Simulation summary

crystal  symmetry  functional  remark  bulk modulus K [GPa]
CsCaHClF  Pmmm  PET-MAD-S 1.6 (machine-learned potential)  -  33
Pt2NiGe4  R-3m  MACE-MPA-0 (machine-learned potential)  -  118
Ba2GeO2S2  P21/m  MACE-MPA-0+D3(BJ) (machine-learned potential)  -  43
Sr3LiPd3  Cmcm  GGA-PBEsol  -  46
Hf3TaSiC  Aem2  PET-MAD-S 1.6 (machine-learned potential)  -  160
MgNiSi  P4/nmm  PET-OMat-S (machine-learned potential)  -  89
CaYS2  C2/m  GGA-PBEsol  -  80
Y6Zn3SiGe2  C2/m  GGA-PBEsol  -  74
Pd5Au4Ag2  P-1  GGA-PBEsol  -  177
BeZn3S2Se2  R3m  GGA-PBEsol  -  75
CaAgO2  C2/m  r²SCAN  -  107
NbV2S6  Cm  r2SCAN+D3(BJ)  -  49
SrCaMg4O6  C2/m  r²SCAN  -  127
Ta4CN  C2/m  MACE-MPA-0 (machine-learned potential)  -  277
CoPt2Pd2  I4/mmm  EAM (force field)  -  240
Cd4ZnSe5  R3m  GGA-PBEsol  -  54
Cr2Co2Ni3Pt  Fmmm  r²SCAN  doubtful  126
ZnAl4As4Se  R3m  GGA-PBEsol  -  70
Pt3Ni7  C2/m  GGA-PBEsol  -  242
Zn4SeTe3  Cm  Stillinger-Weber (force field)  -  65
TaNb3Sn8  P422  GGA-PBEsol  -  109
Mn6Si3Ge  R3m  PET-OMat-S (machine-learned potential)  -  147
MnPt3Sb8  R-3  GGA-PBEsol  not the ground state  101
BaPdO3  C2/m  GGA-PBEsol  -  83
CoTeBr  R3m  r2SCAN+rVV10  -  34
IrPtSn4  P4/mmm  PET-MAD-S 1.6 (machine-learned potential)  -  95
La2AsTe  Pmmn  r²SCAN  -  62
La3PSe2  C2/m  PET-OMat-S (machine-learned potential)  -  66
AgSn2Se3  Immm  GGA-PBEsol  -  66
Nb8SnAu3C4  Imm2  PET-OMat-S (machine-learned potential)  -  170
Hf4BiAsP2  P-6m2  GGA-PBEsol  -  134
TiPt2Al  P4/mmm  PET-OMat-S (machine-learned potential)  -  178